Formula	Space group	Case	Functional	Remark	Result
Nb₂NiAl₃	P6₃/mmc	(10-10) slab, 4.4 Å slab	DFT (r2SCAN)	-	mean NN distance 2.510 Å; film thickness measured between the outermost atomic centers 2.976 Å; shortest interatomic distance 2.452 Å
CaCuAl	I4/mmm	-	optB86b-vdW	-	calculated band-gap energy 0.0 eV
Au₃Ag₇In₂	P3m1	neutral Au-on-Ag antisite (Au_Ag) (site 3 of 7), relative to the pure elements, supercell of 48 atoms	r2SCAN+rVV10	-	energy of formation -0.2 eV
thortveitite-type cobalt pyrophosphate	-	-	HSE12s	-	largest local spin magnetic moment μ_spin 2.799 Bohr magnetons
TaAlN₂	P3m1	(11-20) slab, 6.2 Å slab	AM05	doubtful: it includes the strain energy of another functional's geometry	surface energy 1.4 J/m^2
Ba₂CaRuO₆	Fm-3m	Cd at the Ca position (Cd_Ca), substitution level 1/4	hybrid DFT (HSE06)	not the ground state	total spin magnetic moment of the cell 8 Bohr magnetons; largest local spin magnetic moment μ_spin 1.394 Bohr magnetons
alpha-PbO2-type magnesium fluoride	-	(0 1 0) slab, 5.6 Å slab	DFT-PBEsol	-	E_vac − E_VBM 8.7 eV
CaBiS₂Br	C2/m	-	DFT (LDA)	-	calculated band-gap energy 1.8 eV
KNaWO₂F₄	P4/nmm	N at the O position (N_O) (site 1 of 2), 25% N doping	r2SCAN+SOC	-	total spin magnetic moment of the cell 0.992 Bohr magnetons; largest local spin magnetic moment μ_spin 0.492 Bohr magnetons; largest orbital moment magnitude on any atom 0.003 Bohr magnetons
NbAu₄	I4/m	(1 0 0) slab, 9.6 Å slab	MS-PBEl	-	work function 4.9 eV
MoSTe	-	W substituting for Mo (8-fold site) in a sheet, 1 in 12	r2SCAN+rVV10	-	EA 4.1 eV
Mn₃Fe₄	C2/m	(1 0 0) slab, 8.0 Å slab	TM	doubtful: it includes the strain energy of another functional's geometry	surface energy 3.5 J/m^2
Ga₂Al₉InP₆Sb₆	Pm	two solute atoms far from each other	CHGNet 0.3.0 (machine-learned potential)	-	pairwise interaction energy ΔE_int (positive = repulsive) 0.007 eV
AgBrCl	-	neutral Cl vacancy (V_Cl) in a sheet, supercell of 36 atoms	DFT (LDA)	doubtful	work function 6.5 eV
Ba2Sr6Au	Fm-3m	(111) surface, 7.0 Å film	DFT-PBEsol	-	surface energy 0.3 J/m^2
SrCu₂Sn	R-3m	(11-20) slab, 4.4 Å slab	DFT-PBEsol	-	density of states N(E) averaged over approximately E_F ± 0.2 eV 0.270 states/eV per atom
ordered Mg₀.₅Hg₁.₅OS	C2	-	DFT-PBEsol	-	cell volume per atom 20 A^3/atom
Ti₅O₂	C2/c	-	MACE-MPA-0 (machine-learned potential)	-	K_0 139 GPa
Ti2Sn	P63/mmc	Pd substituting for Sn, 1 in 12	PET-OMat-S (machine-learned potential)	-	ΔE_sub 0.1 eV
SrRhBi	P2₁/m	(0 1 0) slab, 6.8 Å slab	optB88-vdW	-	work function 3.1 eV
Na₃BrI₂	I4/mmm	-	PET-OMAD-S (machine-learned potential)	-	K_0 17 GPa
In₃Te₄	P-43m	-	DFT (r2SCAN)	-	a 6.450 Å
CuMnVO₄	Cmcm	Ti at the vanadium position (Ti_V), substitution level 1/4	DFT-PBEsol	not the ground state	total spin magnetic moment of the cell 19 Bohr magnetons; largest local spin magnetic moment μ_spin 3.608 Bohr magnetons
MgZrPdZn	F-43m	(110) surface, 18.3 Å film	WC	doubtful: it includes the strain energy of another functional's geometry	surface energy 1.8 J/m^2